| crystal | symmetry | functional | remark | result |
|---|---|---|---|---|
| Rb$_{2}$CAs$_{2}$ | #12 | PBEsol | doubtful | directional harmonic mean hole mass ⟨1/m$_{h}$*⟩⁻¹ 1.073 m_e |
| Cs5AuO2Se | P4/mmm | PBEsol | doubtful | directional harmonic mean hole mass ⟨1/m$_{h}$*⟩⁻¹ 1.655 m_e |
| CaCdSi2N4 | I-4 | r²SCAN+D4 | - | directional harmonic mean hole mass ⟨1/m$_{h}$*⟩⁻¹ 1.235 m_e |
| YScIn$_{2}$N$_{4}$ | #10 | optB86b-vdW | doubtful | directional harmonic mean hole mass ⟨1/m$_{h}$*⟩⁻¹ 0.429 m_e |
| Cd$_{8}$SeTe$_{7}$ | #111 | PBEsol | - | directional harmonic mean hole mass ⟨1/m$_{h}$*⟩⁻¹ 0.133 m_e; arithmetic mean of the Voigt and Reuss shear moduli 14.25 GPa; Hill-averaged Young's modulus 38.46 GPa; elastic stiffness constant C$_{11}$ 54.12 GPa; elastic stiffness constant C$_{12}$ 36.82 GPa |
| LiCuGa$_{2}$Se$_{3}$S | #1 | PBEsol | - | directional harmonic mean hole mass ⟨1/m$_{h}$*⟩⁻¹ 0.388 m_e; arithmetic mean of the Voigt and Reuss shear moduli 24.70 GPa; Hill-averaged Young's modulus 64.62 GPa; maximum zone-centre vibrational frequency of the computational cell 408.4 cm-1; alloy formation enthalpy from the I-4 parent compounds LiCuGa$_{2}$Se$_{4}$ and LiCuGa$_{2}$S$_{4}$ 2.503 meV/atom; Poisson's ratio (Hill) 0.308 |
| Ca$_{3}$GeS$_{4}$ | #25 | PBEsol | - | directional harmonic mean hole mass ⟨1/m$_{h}$*⟩⁻¹ 0.529 m_e; arithmetic mean of the Voigt and Reuss shear moduli 37.33 GPa; Hill-averaged Young's modulus 92.60 GPa; Poisson's ratio (Hill) 0.240; longitudinal sound speed in the polycrystalline material 5.980 km/s |
| Sr3STe2 | I4/mmm | SCAN+rVV10 | - | directional harmonic mean hole mass ⟨1/m$_{h}$*⟩⁻¹ 0.388 m_e |